Simulation summary

r²SCAN+rVV10 gives the reaction N-H* + MoCl5 → N-MoCl4* + HCl at a full inhibitor layer of 1,2,4-triazole (bound by triazole + NH2* → C2H2N3* + NH3; 3.4 per nm²) on a-Si3N4 with 4.3 NH2/nm² and 4.3 NH/nm² (slab cell with a surface area of 1.16 nm²) (remark: one patch of a glass that a learned potential made; the slab has a lower form) a r‡(Mo–N) for the reacting atoms of 2.05 Å, a r‡(N–H) for the reacting atoms of 1.37 Å, a r‡(Mo–Cl) for the reacting atoms of 2.82 Å and a r‡(H–Cl) for the reacting atoms of 1.51 Å.